1. V6PdGa [Pm-3]: DFT-r2SCAN energy of formation -0.2 eV/atom
2. Sc4GeTe3 [Cmmm]: DFT-r2SCAN density 5.38 g/cm³, energy above competing phases 16 meV/atom, states at Fermi level 0.48 per eV per atom
3. RbLi2P [Pmmn]: r²SCAN+rVV10 net moment 0.0 μB/atom
4. MgNiIr [Imma]: DFT-r2SCAN (remark: the magnetic order is undecided) net moment 0.0 μB/atom
5. AgCoF6 [P-1]: r²SCAN+U energy of formation -1.6 eV/atom
6. Sc4Hf3O12 [P-1]: DFT-r2SCAN bulk modulus 197 GPa
7. BaAg3Cd2 [P6/mmm], (21-32) surface: DFT-r2SCAN work function 3.2 eV
8. SrV3O7 [Pmmn]: DFT-r2SCAN largest atomic moment 0.70 μB, magnetisation 0.00 T, lead of parallel spins over the best other order -6 meV per magnetic atom
9. Ca4Ta2O9 [P-3c1], (0001) surface: DFT-r2SCAN ionization energy 4.0 eV
10. Pb2SnO4 [P42/mbc]: Boltzmann equation in r²SCAN share of the lattice thermal conductivity that is tunnelling between modes at 300 K by the Boltzmann equation in r2SCAN 9.00 %, ratio of the best direction's lattice thermal conductivity to the worst's at 300 K by the Boltzmann equation in r2SCAN 1.89, lattice thermal conductivity in its worst direction at 300 K by the Boltzmann equation in r2SCAN 2.55 W/(m K), mean width of the phonons, as a share of their frequency, at 300 K by the Boltzmann equation in r2SCAN 2.40 %, mean lattice thermal conductivity at 300 K by the Boltzmann equation in r2SCAN 3.30 W/(m K)
11. Cd2Sb2AsCl [C2/c], (110) surface: r²SCAN+rVV10 ionization energy 4.9 eV
12. MnFe4Si3 [Im-3m]: DFT-r2SCAN density 7.25 g/cm³, energy above competing phases 44 meV/atom, cohesive energy 4.73 eV/atom, states at Fermi level 0.27 per eV per atom